Computed values

| formula | space group | theory | atomic volume [Å^3/atom] |
|---|---|---|---|
| Zn2PCl | I-42d, no. 122 | r2SCAN meta-GGA | 22 |